First-principles data

H4MnO2Br2 [C2/m, No. 12] by revTPSS (remark: not the ground state; doubtful: it includes the strain energy of another functional's geometry) -> E_form -0.88 eV atom⁻¹